potassium chromium sulfide K3CrS4 in Fmm2, no. 42 by r2SCAN+rVV10 => Cr-3d N(EF) per eV per Cr atom 2.09, S-3p N(EF) per eV per S atom 0.60